- SnGe2SeTe2 in P3m1, trigonal, +3.6% shear deformation between [0001] and [1-100]: HSE06@PBE computed electronic band gap 0.38 eV
- AlInPAs in P3m1, trigonal: r2SCAN computed electronic band gap 1.18 eV
- PbZnO2 in P4mm, tetragonal, under uniaxial strain of +1.6% in the [110] direction: GLLB-SC computed electronic band gap 3.23 eV
- GeSi3 in P-4m2, tetragonal: MS2 computed electronic band gap 0.79 eV
- Nb2HfPb3O9 in Cmmm, orthorhombic: LAK computed electronic band gap 0.00 eV
- SnO2 in P3221, trigonal: r2SCAN computed electronic band gap 2.40 eV [experimental value: SnO2 (P42/mnm): band gap 3.5 eV (n-type electrode)]
- Zr2CaSrO6 in P4/mmm, tetragonal: PBEsol computed electronic band gap 3.26 eV
- antiperovskite Sc3BIn in Pm-3m: MS2 computed electronic band gap 0.00 eV
- BaSrTi2O6 in Fm-3m, -3% biaxial strain in the (001) plane: PBE computed electronic band gap 1.76 eV [experimental value: Ba0.5Sr0.5TiO3 (alloy, Pm-3m): optical gap 3.96 eV (film)]
- Sn2HfGeN4 in Cm: r2SCAN computed electronic band gap 1.46 eV
- Ta2O5 in Cmmm, orthorhombic: GW (G₀W₀@PBE) computed electronic band gap 3.36 eV [experimental value: Ta2O5 (orthorhombic): band gap 4.1 eV]
- Y3Sc3InN7 in R3m: LDA computed electronic band gap 0.22 eV
- TiSnPb2O6 in R3m, rhombohedral: PBEsol computed electronic band gap 2.53 eV
- ScInTe3, sheet: HSEsol computed electronic band gap 0.62 eV
- Sb2Se3 in Pnma, -1.5% uniaxial strain along [001]: HSE06@PBE computed electronic band gap 1.14 eV [experimental value: unstrained Sb2Se3 (Pnma): band gap 1.2 eV (300 K)]
- Zn2MgTe3 in Imm2, orthorhombic, +2% (001) biaxial strain: HSE06+D3(BJ)-ATM computed electronic band gap 2.33 eV